| Crystal | Case | Theory | Density of states within about 0.2 eV of the Fermi level [states/eV per atom] | Spin polarisation near the Fermi level [%] | Largest spin moment on one atom [μB] |
|---|---|---|---|---|---|
| Cr3Si-type V3Co | with the lattice vectors of V3Ir | LAK | 0.673 | 21.82 | 1.477 |